[HSE06] Cu5Si2S7 in P1, #1, substitutional Zn impurity at the Si site, 1/4 substitution: N(E) within ~0.4 eV of E_F = 0.349 states/eV per atom
[optB88-vdW] Zr6MnSn2 in P-62m, #189: N(E) within ~0.4 eV of E_F = 1.070 states/eV per atom
[rev-vdW-DF2] Hf5Te8 in C2/m, S substituting for Te (site 1 of 3), 1 in 16: N(E) within ~0.4 eV of E_F = 0.479 states/eV per atom
[r2SCAN+SOC] SnSi5CGe5 in Cm, #8: N(E) within ~0.4 eV of E_F = 0.078 states/eV per atom
[optB88-vdW] Mg2ScPd in Cmcm, #63, substitutional Zn impurity at the Mg site, 1/12 substitution: N(E) within ~0.4 eV of E_F = 0.654 states/eV per atom
[r2SCAN] LaPtGe2 in P21/m, neutral Ge vacancy (4-fold site), 32-atom cell: N(E) within ~0.4 eV of E_F = 0.409 states/eV per atom
[SG4] Ti2Rh9Cu in P4/mmm, #123, neutral Rh-site vacancy (site 1 of 4), supercell size: 48 atoms: N(E) within ~0.4 eV of E_F = 0.999 states/eV per atom
[LDA] In5Sn3 in P4/mmm, Ag substituting for In (site 1 of 3), 1 in 20 (remark: doubtful): N(E) within ~0.4 eV of E_F = 0.455 states/eV per atom